Computed values

[r²SCAN] CaNiCuAs2 in I-4m2: mean Bader basin volume (Ca) = 13.4 Å³, mean Bader basin volume (Ni) = 14.0 Å³, mean Bader basin volume (Cu) = 13.3 Å³, mean Bader basin volume (As) = 21.8 Å³
[r²SCAN] RhFe3As8 in P2/m, monoclinic: mean Bader basin volume (Fe) = 10.9 Å³, mean Bader basin volume (Rh) = 15.5 Å³, mean Bader basin volume (As) = 17.7 Å³
[r²SCAN] Ba2Pd4Ge3Bi in P-4m2: mean Bader basin volume (Ba) = 24.9 Å³, mean Bader basin volume (Pd) = 22.0 Å³, mean Bader basin volume (Ge) = 20.1 Å³, mean Bader basin volume (Bi) = 25.8 Å³
[r2SCAN+rVV10] Ti5P2Te4 in R-3m, rhombohedral: mean Bader basin volume (Ti) = 10.6 Å³, mean Bader basin volume (P) = 22.4 Å³, mean Bader basin volume (Te) = 31.8 Å³
[r²SCAN] Nb11Ti in Cmmm, orthorhombic: mean Bader basin volume (Ti) = 12.1 Å³, mean Bader basin volume (Nb) = 18.5 Å³
[r²SCAN] La2AuSn8 in P4/mmm: mean Bader basin volume (La) = 23.3 Å³, mean Bader basin volume (Au) = 25.0 Å³, mean Bader basin volume (Sn) = 28.7 Å³
[r²SCAN] RhAgTeO6 in P-31c, trigonal: mean Bader basin volume (Ag) = 15.8 Å³, mean Bader basin volume (Rh) = 10.7 Å³, mean Bader basin volume (Te) = 9.0 Å³, mean Bader basin volume (O) = 12.6 Å³
[r2SCAN+rVV10] K2AuSbBr6 in P1: mean Bader basin volume (K) = 23.1 Å³, mean Bader basin volume (Au) = 30.9 Å³, mean Bader basin volume (Sb) = 20.9 Å³, mean Bader basin volume (Br) = 39.6 Å³
[r²SCAN] InPd5Ca2 in I4/mmm, tetragonal: mean Bader basin volume (Ca) = 11.6 Å³, mean Bader basin volume (Pd) = 20.1 Å³, mean Bader basin volume (In) = 18.7 Å³
[r2SCAN+rVV10] GaRh2Ba2 in R-3m, rhombohedral: mean Bader basin volume (Ba) = 46.0 Å³, mean Bader basin volume (Rh) = 22.8 Å³, mean Bader basin volume (Ga) = 17.8 Å³
[r2SCAN+U] Ra2CuP2O8 in C2/m, monoclinic: mean Bader basin volume (Ra) = 28.8 Å³, mean Bader basin volume (Cu) = 13.6 Å³, mean Bader basin volume (P) = 2.9 Å³, mean Bader basin volume (O) = 16.4 Å³
[r2SCAN+U] NpTl2I2Cl4 in I4/mmm, tetragonal: mean Bader basin volume (Tl) = 35.8 Å³, mean Bader basin volume (Np) = 18.9 Å³, mean Bader basin volume (I) = 45.9 Å³, mean Bader basin volume (Cl) = 33.4 Å³